Computed values

individual Cs atom on a free-standing 1H-WS₂ membrane with a defect cut from its upper face by removing one W and three S atoms bonded to it by r2SCAN+rVV10 (remark: not checked against measurements) → Eb(top→bottom) through the sheet, referenced to the landing site 5.41 eV, bottom-to-top penetration barrier (Eb) from the as-landed adsorbed state 5.42 eV
bare, unpassivated amorphous Al₂O₃, Al atom (bonded to 3 C, and to O of the surface) of intact adsorbed AlMe3, areal coverage of 0.90 per square nanometer by r2SCAN ΔSCF on r2SCAN+rVV10 geometries (remark: its lab check passed, but had no case like this; one small patch, and a learned potential made the glass; its calibration, in a metal, may not carry over; at best metastable, as a reacted form is lower) → Al 2p3/2 binding energy (referenced to the vacuum level of the adsorbate-free surface, calibrated to one measured line) 79.01 eV
cubic Rh in No. 225, decohesion at a (111) layer of interstitial fluorine atoms, F coverage 4.0 atoms nm⁻² or 1 per 4 primitive 1×1 cells, no net cell charge, cleavage through a 2.19 Å interlayer gap by DFT (r2SCAN) (remark: r2SCAN probably overstates the clean faces' magnetism) → rigid decohesion energy at an opening of 0.25 Å 0.251 J m-2, rigid decohesion energy at an opening of 0.38 Å 0.475 J m-2, rigid decohesion energy at an opening of 0.45 Å 0.598 J m-2, rigid decohesion energy at an opening of 0.65 Å 0.922 J m-2, rigid decohesion energy at an opening of 0.9 Å 1.253 J m-2, rigid decohesion energy at an opening of 1.4 Å 1.690 J m-2
CHCCHCHCHO adsorbed on Pt(111) by rev-vdW-DF2 (remark: this method missed its lab check on binding energies) → harmonic Gibbs free energy of adsorption at 10 Pa and 200 °C -1.72 eV, harmonic Gibbs free energy of adsorption at 10 Pa and 300 °C -1.39 eV, harmonic Gibbs free energy of adsorption at 10 Pa and 400 °C -1.07 eV
sinoite (Si₂N₂O), Va_{O}–Al_{Si} pair, charge -1, C1 symmetry, atom: the defect's Al, with 3 N as neighbours by DFT (r2SCAN) → highest single-atom vibrational wavenumber with all other atoms frozen 484 cm^-1, Einstein wavenumber along the intermediate principal axis (all other atoms fixed) 459 cm^-1, lowest vibrational wavenumber from the single-atom partial Hessian (all other atoms frozen) 391 cm^-1
AlN(10-10), with one OH on each top Al and one H on each top N, gain peak (mostly the O-H stretch of weakly hydrogen-bonded OH bonded to Al and Mo) in the infrared difference spectrum (after less before, reacting groups only, field normal to the surface, 20 cm-1 line width) of the step O-H* + MoO2Cl2 → O-MoO2Cl* + HCl, 0.9 nm² cell by r2SCAN+rVV10 (remark: the product may have lower forms) → ν̃_harm 3695 cm^-1
amorphous Ga-Zn oxide (Ga:Zn = 1:2), O atom (bonded to 1 Ga and 2 Zn at 1.85 to 1.94 Å), defect-free, quenched sample 7 by DFT (r2SCAN) (remark: such values missed their lab check; a learned potential made the glass) → ¹⁷O quadrupole coupling constant (C_Q) 5.27 MHz, EFG tensor asymmetry 0.42
ZnF₂(110) plus one ZnF₂ unit, ligand transfer F* + SiCl4 → Cl* + SiFCl3, which hands Cl to the added Zn atom (originally bonded to 5 F), surface unit cell of 1.65 nm² by transition-state theory on r2SCAN+rVV10 (remark: this method missed its lab check on barriers; a barrierless path may exist; the products lie above the transition state) → base-10 logarithm of the forward rate constant in s⁻¹ at 150 °C, with the adsorbed state as the initial state 10.0, base-10 logarithm of the forward rate constant in s⁻¹ at 250 °C, with the adsorbed state as the initial state 10.4, base-10 logarithm of the forward rate constant in s⁻¹ at 350 °C, with the adsorbed state as the initial state 10.7
amorphous In-Ga-Zn-O (In:Ga:Zn = 2:1:2), In atom (neighbours O at 2.07, 2.10 and 2.14 Å; nearest metal Zn at 3.24 Å; 1.65 Å from the defect) with the most spin in its sphere at an O vacancy with one H 3.3 Å away (charge 0; as H on metal; the missing O was bonded to 1 In, 1 Ga and 1 Zn; the metals nearest to the vacant site are In at 1.7 Å, Zn at 2.1 Å, In at 2.2 Å, Ga at 3.4 Å and In at 3.5 Å) by LAK on r2SCAN geometries (remark: a learned potential made the glass; this form is never the stable one in HSE06) → local s spin magnetization inside the PAW sphere 0.142 electrons, p-projected spin density integrated over the atomic PAW sphere 0.103 electrons, local d spin magnetization in the PAW sphere -0.003 electrons
amorphous In-Ga mixed oxide with a molar In-to-Ga ratio of 2:1, In atom (neighbours O at 2.07, 2.07, 2.07, 2.11 and 2.34 Å; nearest metal Ga at 3.09 Å), defect-free quenched configuration #6 by DFT (r2SCAN) (remark: not checked against measurements; a learned potential made the glass) → initial-state chemical shift of the In 1s binding energy from its mean in the defect-free film -0.01 eV
supported Fe_2 cluster on bare GaAs(110), putative global minimum, unreacted with the surface by HSE06+D3(BJ)//r2SCAN+rVV10 (remark: the same calculation in r2SCAN+rVV10 missed its lab check; an atom lies within the surface; rests on an intact structure that is metastable against reacting with the surface) → island binding energy per atom with respect to well-separated adatoms (> 0 if bound) 0.25 eV, E_detach (one atom to an isolated adatom) 0.49 eV, cohesive energy per atom of the adsorbed cluster, including its bonding to the surface, vs. free atoms (positive = bound) 2.20 eV
wurtzite CdS in No. 186, Ptᵢ center by G0W0@r2SCAN + r2SCAN+rVV10 relaxation energies (remark: a lower state may be missing; spin-orbit coupling matters here, and is left out; less sure for a partly filled d or f shell; not converged with the cell's size; not checked against measurements) → (2+/1+) CTL above the VBM 0.72 eV, (1+/0) CTL above the VBM 1.07 eV
CH₂C on the Al-terminated (110) surface of Al₃Ti precovered with 10.7 C/nm², 1.4 nm² surface supercell by optB88-vdW//rev-vdW-DF2 (remark: the same calculation in rev-vdW-DF2 missed its lab check on clean surfaces; the surface itself rearranges; the layer rearranges into a lower form than its reference; the layer has a lower arrangement that the search missed; may include a further rebuilding of the surface) → formation energy with CH₄(g) and H₂(g) as reference states 1.55 eV
amorphous In-Zn oxide (In:Zn = 2:1), O atom (neighbours In at 2.06 Å (which has 5 O), In at 2.17 Å (6 O), In at 2.20 Å (5 O), In at 2.27 Å (5 O); 2.39 Å from the defect) at an O vacancy holding one H (charge +1; as H on metal; the missing O was bonded to 4 In; nearest metals In at 1.9 Å, In at 2.1 Å, In at 2.4 Å, In at 2.6 Å and In at 3.3 Å) by r2SCAN ΔSCF (remark: not checked against measurements; a learned potential made the glass; without the cell's charged background, about 0.2 eV higher per unit of positive charge) → O 1s core-level shift (CLS) from the mean O binding energy in the pristine film 0.33 eV
the reaction Si2H6* → 2 SiH3* on Si-terminated TaSi2(10-12) precovered with 6.5 I per nm², 1.53 nm² cell by rev-vdW-DF2 (remark: this method missed its lab check on clean surfaces' barriers; the surface itself rearranges; an adsorbed state may be short-lived; the layer rearranges into a higher form than its reference, and a lower one may exist; the search may have missed a lower arrangement of the layer; no saddle, and the path may rise further) → energy of the highest point on the proposed path relative to the adsorbed reactant 1.63 eV
6-atom Sn cluster on Si(100)-(2×1):H with one H on each dimer atom, putative global minimum, unreacted with the surface by r2SCAN+rVV10 (remark: this method missed its lab check; the intact adatom is only metastable) → island binding energy per atom with respect to well-separated adatoms (> 0 if bound) 1.74 eV
hexagonal TiB₂ in No. 191, vacancy-mediated migration of Au, substituting for Ti, as a complex with a vacant Ti site by RPBE on r2SCAN geometries (remark: not checked against measurements; may not be converged with the cell's size) → solute–vacancy binding enthalpy at 0 K (positive when the pair is bound) 0.49 eV
nitrogen vacancy near the Al₂SiO₅/GaN(0001) interface, 1.5 Å into GaN from interface 1, Ga-face GaN (0001) / Al₂SiO₅, 4-fold Ga coordination by HISS (remark: one site in one model; the defect moves or rebonds away from this site; the same calculation in HSE06 missed its lab check) → effective correlation energy U_eff at charge state 0 -0.71 eV
aqueous Al-N scission with HF as the etching species (Al(NH₂)₂(NH₃)-NHAl(NH₂)₂(NH₃) cluster for AlN), plus 3 explicit H2O, etchant conc. 1 M, route beginning with attachment of the incoming group to the metal by ωB97M-V/C-PCM//B3LYP-D4 (remark: this method missed its lab check; the metal has fewer neighbors than in many solids, so may react far more easily than its film; the metal may hold too few waters; ωB97M-V's barriers on metals are below measured ones; forms with a further bridge, which can be much lower, were left out) → Gibbs free energy barrier at 25 °C (largest rise from the reactants or any preceding minimum) 52.5 kJ/mol, log10 of the reaction rate per bond in 1/s from the Eyring equation at 25 °C with 1 M etchant 3.6
amorphous In-Ga-Zn-O (In:Ga:Zn = 4:1:1), O atom (bonded to 2 In, 1 Ga and 1 Zn; 3.35 Å from the defect) at two interstitial H from a split H2 (charge 0; as one H on metal and a hydroxyl; the metals nearest to either H are In at 1.8 Å, In at 2.6 Å, In at 2.6 Å, In at 2.6 Å and In at 2.7 Å) by DFT (r2SCAN) (remark: not checked against measurements; a learned potential made the glass; with the core hole its sign may differ) → initial-state chemical shift of the O 1s binding energy from its mean in the defect-free film 0.07 eV, initial-state chemical shift of the O 1s XPS binding energy from the same atom's defect-free value -0.13 eV
amorphous Ta2O5 with 4.7 OH per nm², C atom (in C4H12N2Ti; bonded to 3 H and N; one of 4 alike) of the adsorbed product of the step O-H* + O-Ti(NMe2)3* → (O)2Ti(NMe2)2* + HNMe2 (earlier: Ti(NMe2)4 binds at O-H and loses NMe2 as HNMe2), coverage 0.79 per nm² by r2SCAN ΔSCF on r2SCAN+rVV10 geometries (remark: not checked against measurements; one small patch, and a learned potential made the glass; the surface is metastable, as it has a lower form; the product may have lower forms) → C 1s core-level shift vs. C bonded to 3 H and N in gas-phase Ti(NMe2)4, averaged over 8 such atoms -0.84 eV, initial-state part of the C 1s shift (relative to C bonded to 3 H and N in gaseous Ti(NMe2)4, a mean over 8 such atoms) 0.09 eV, final-state (screening) part of the C 1s shift (relative to C bonded to 3 H and N in gaseous Ti(NMe2)4, a mean over 8 such atoms) -0.93 eV
bare α-quartz SiO₂(0001), closed by siloxane bridges, Cl atom (bonded to Si of the surface) of the adsorbed product of the step HfCl4 → HfCl3* + Cl*, areal coverage of 0.70 per square nanometer by HSE06 ΔSCF on r2SCAN+rVV10 geometries (remark: not checked against measurements; the product may have lower forms) → Cl 2p3/2 BE shift (reference: Cl attached to Hf in HfCl₄ vapor) -0.50 eV
bare, unpassivated (001) surface of the C54 polymorph of TiSi₂, Cl atom (bonded to P; one of 3 alike) of intact adsorbed PCl3, areal coverage of 0.64 per square nanometer by r2SCAN ΔSCF on r2SCAN+rVV10 geometries (remark: not checked against measurements; the thin slab distorts; the surface is metastable, as it has a lower form; at best metastable, as a reacted form is lower) → BE(Cl 2p3/2) + Φ(adsorbate-free surface) − BE(Cl 2p3/2, Cl bonded to P in PCl₃ gas) -3.36 eV, Cl 2p3/2 BE shift, initial-state part (adsorbate-free surface WF added, reference: Cl bonded to P in gas-phase PCl₃) -0.66 eV, Cl 2p3/2 BE shift due to final-state effects, referenced to Cl bound to P in PCl₃ vapor (WF of the adsorbate-free surface added to the BE) -2.70 eV
bare monoclinic HfO2(001), ordered monolayer of the carboxylic acid C12H25NO2 (R-COOH → RCOO* + H*, R = 11-aminoundecyl, H* on a surface anion) by rev-vdW-DF2 (remark: this kind of calculation missed its lab check; at one density or more, includes a rearrangement of the surface) → grafting density that minimizes the energy per molecule (candidates 2.53 and 3.79) 2.53 molecules/nm²
MgAl₂O₄ spinel, Ag_{Mg} center by DD-RSH-CAM (remark: this method missed its lab check on levels) → 0–0 transition energy for electron capture starting from charge state 0 5.42 eV, Franck–Condon shift for electron capture at charge 0 1.14 eV, mean phonon energy of the q → q − 1 electron-capture transition with q = 0 91 meV, lower bound on the HR factor for electron capture at charge 0 12.5, classical electron capture barrier for charge state 0 4.01 eV, peak emission energy Eem for electron capture at charge 0 (if radiative) 4.28 eV
4H-SiC, Va_{C}–S_{C} pair, 4H polytype, charge +1, spin 1/2, on the hexagonal site of C and the quasi-cubic site of C, about Cs symmetry, nucleus: S with 4 Si at 2.15 to 2.44 Å, part of the defect, 3.48 Å from the atom with the most spin by DD-PBE0 on HSE06 geometries → ³³S nuclear quadrupole coupling constant 7.90 MHz, local spin population from Voronoi analysis -0.001 electrons
tetragonal TiAlN₂ in No. 141, I bound to the Al vacancy, I next to 6 N and 1 Ti, one Ti atom moved from its own site to a site of Al by PBEsol on rescaled r2SCAN geometries (remark: not checked against measurements; the small cell strains the interstitial, raising its energy; the lone vacancy reconstructs, with one Ti atom moved from its own site to a site of Al) → Eb of interstitial I to the vacancy (no ZPE, Eb > 0 for attraction) 4.59 eV, Eb(I–vacancy) for interstitial I (positive = bound, incl. r²SCAN ZPE) 4.60 eV
amorphous In-Ga-Zn oxide (In:Ga:Zn = 1:2:1), O atom (bonded to 1 In, 1 Ga and 1 Zn; to 2 In, 1 Ga and 1 Zn without the defect; 2.78 Å from the defect) at interstitial H (charge -1; as H on metal; nearest metals Zn at 1.6 Å, Ga at 1.8 Å, Ga at 2.6 Å, Ga at 3.2 Å and In at 3.2 Å) by DFT (r2SCAN) (remark: such values missed their lab check; a learned potential made the glass; usually not the lowest form at this charge; includes a lasting rearrangement of the glass) → ¹⁷O quadrupole coupling constant (C_Q) 3.82 MHz, EFG tensor asymmetry 0.12
cubic GaP, Sb_{Ga} center, μ_tot(q = +1) = 1 μB, μ_tot(q = 0) = 0 μB by hybrid DFT (HSE06) → mass-weighted displacement ΔQ between charge states +1 and 0 4.87 amu^½ Å, peak atomic displacement for the +1/0 charge-state pair 0.32 Å
diamond-cubic Ge in No. 227, Cu_{Ge} center, at the measured lattice, charge -1, spin 1, about C3v symmetry, nucleus: Ge with 4 Ge at 2.45 Å, 6.2 Å from the atom with the most spin, mean of 3 alike by r2SCAN on HSE06 geometries (remark: the ground state is unsure; probably depends on the cell's size; sensitive to the k-mesh; the isotropic part lacks core polarization) → isotropic ⁷³Ge hyperfine constant -2.05 MHz, ⁷³Ge anisotropic hf coupling A_aniso (A∥ = A_iso + 2A_aniso) -0.60 MHz
amorphous Ga-Zn mixed oxide with a molar Ga-to-Zn ratio of 2:1, Ga atom (neighbours O at 1.87, 1.90, 1.90, 1.94 and 2.03 Å; nearest metal Ga at 2.88 Å), defect-free quenched configuration #8 by HSE06 ΔSCF on r2SCAN geometries (remark: not checked against measurements; a learned potential made the glass) → Ga 2p core-level shift (CLS) from the mean Ga binding energy in the pristine film -0.33 eV
bare, unpassivated (110) InAs, C atom (in C2H6Al; bonded to 3 H and Al; C-Al 1.95 Å) of the adsorbed product of the step AlMe3 → AlMe2* + Me*, areal coverage of 0.64 per square nanometer by PBEsol ΔSCF on r2SCAN+rVV10 geometries (remark: not checked against measurements; the product may have lower forms) → ΔEB(C 1s) relative to gaseous Me3Al (reference C bound to 3 H and Al) -1.31 eV